InGaZnO₄ in a low-density amorphous state at 4.75 g/cm³, In atom (bonded to 5 O; 3.70 Å from the defect) at an O vacancy holding one H (charge +1; as H on metal; the missing O was bonded to 3 In; nearest metals In at 2.2 Å, In at 2.2 Å, In at 3.0 Å, Zn at 3.2 Å and In at 3.7 Å) by HSE06 on r²SCAN geometries (remark: such values missed their lab check, which had only other elements; a learned potential made the glass) -> ¹¹⁵In nuclear quadrupole coupling constant (C_Q) 276 MHz
splitting of chemisorbed RuHF₄ into adsorbed RuF₄ and a hydrogen adatom on Al-terminated RuAl(100) by harmonic transition-state theory on optB88-vdW//rev-vdW-DF2 (remark: the same calculation in rev-vdW-DF2 missed its lab check on barriers) -> base-10 logarithm of the forward reaction rate constant in s⁻¹ at 200 °C 6.7, base-10 logarithm of the forward reaction rate constant in s⁻¹ at 300 °C 7.8, base-10 logarithm of the forward reaction rate constant in s⁻¹ at 400 °C 8.6, log10 of the reverse rate constant in s⁻¹ at 300 °C, per site at unit coverages 4.9
the reaction Ru(CH3C(O)CHC(CH2)O)(acac)(CO)2* → Ru(acac)(CO)2* + CH3C(O)CHC(CH2)O* on Ru(10-11), acac: acetylacetonate by harmonic transition-state theory on rev-vdW-DF2 (remark: this method missed its lab check on barriers; close to its periodic image, so may depend on the cell's size) -> base-10 logarithm of the forward reaction rate constant in s⁻¹ at 200 °C 6.6, base-10 logarithm of the forward reaction rate constant in s⁻¹ at 300 °C 7.5, base-10 logarithm of the forward reaction rate constant in s⁻¹ at 400 °C 8.1, log10 of the reverse rate constant in s⁻¹ at 300 °C, per site at unit coverages -0.8
polar orthorhombic Hf₀.₅Zr₀.₅O₂(001) thin film (space group Pca2_1) with silicon-terminated MoSi₂(001) top and bottom electrodes shorted together, 8 cation planes thick, ordered alloy, tetragonal MoSi2 strained to fit the film, abrupt single-domain model, polarization counted from cubic fluorite, polarized from bottom to top, with one O vacancy in the outermost layer at the bottom interface, one per 53 Å², neutral cell, planes counted from the interface that the polarization points away from by r²SCAN+rVV10 (remark: not checked against measurements) -> mean cation Bader charge q_Bader in cation plane 7 2.66 e, mean cation Bader charge q_Bader in cation plane 8 2.40 e
freestanding (100)-oriented nonpolar Pbcn HfO₂ thin film with a thickness of 6 cation layers, indices based on a 4.9 × 5.7 × 5.2 Å unit cell, +3% in-plane biaxial strain, no adsorbates by PBEsol on r²SCAN+rVV10 geometries (remark: not checked against measurements) -> surface formation energy (mean of both faces, relative to the equally strained crystal) 1.7 J/m^2, energy above the unstrained bulk P21/c phase 710.2 meV per cation, total energy of the uncleaved crystal at matching strain relative to that of undeformed monoclinic bulk (space group P21/c) 168.7 meV per cation, absolute value of the vacuum-level discontinuity across the film 0.00 eV
GaN, Ga interstitial, total magnetic moment 1 μB for q = +2 and 0 μB for q = +1 by HISS (remark: one vibration describes it poorly; such values missed their lab check) -> HR factor, q = +2, starting at the q = +1 geometry 47, effective phonon energy at charge +2, +2/+1 configuration coordinate 20 meV, HR factor, q = +1, starting at the q = +2 geometry 48, effective phonon energy at charge +1, +2/+1 configuration coordinate 22 meV, luminescence band width at 0 K for capture of an electron by the defect with charge +2 0.29 eV, photoluminescence linewidth at 0 K for recombination of a valence-band hole with the defect in charge state +1 0.37 eV
non-crystalline In–Ga–Zn oxide with [In]:[Ga]:[Zn] = 1:3:2, Zn atom (neighbours O at 1.90, 1.99, 2.03 and 2.09 Å; nearest metal Ga at 3.03 Å; 4.69 Å from the defect) at an O vacancy holding one H (charge 0; as H on metal; the missing O was bonded to 1 In, 1 Ga and 1 Zn; nearest metals Zn at 1.9 Å, In at 2.2 Å, Ga at 2.9 Å, Zn at 3.3 Å and Zn at 3.7 Å) by LAK on r²SCAN geometries (remark: not checked against measurements; a learned potential made the glass; the isotropic part lacks core polarization; this form is never the stable one in HSE06) -> isotropic ⁶⁷Zn hyperfine coupling constant 13.6 MHz, ⁶⁷Zn hyperfine tensor eigenvalue closest to zero 12.7 MHz, zinc-67 principal hyperfine parameter A of intermediate magnitude 13.1 MHz, principal ⁶⁷Zn HFCC (largest in magnitude) 15.2 MHz
transition state in the aqueous oxidation of the Ge-Ge bond of Ge(SiH3)2(OH)-GeH3 (a cluster model of SiGe) by H2O2, 3 further explicit waters, etchant at 1 mol/L, one-step oxidation; at this point: 2 Ge-O bonds form, Ge-Ge breaks, O-O breaks and 2 H transfers by ωB97M-V/SMD//B3LYP-D4 (remark: probably too high, as this functional overestimates saddles with a long O-O bond) -> Wiberg bond index of the Ge–Ge bond to the leaving group 0.63, q_IAO(central Ge) 0.48 e, leaving Ge atom charge (IAO) 0.35 e, Ge-O Wiberg bond order (forming bond) 0.26